Calculated properties

With RPBE, we obtain for a regular In-O bond near the interface of amorphous SiO2 on amorphous InGaZnO4 (model 2) (0.4 Å into the amorphous SiO2 from interface 1, total charge 0, reaction: In-O + NH3 → In-NH2 + H-O) (remark: one path at one site in one model; the bonds that change differ from those named; may include a change elsewhere in the stack; not checked against measurements) a forward barrier of 2.92 eV, a reverse barrier of 0.44 eV and a reaction energy (final less initial state) of 2.48 eV.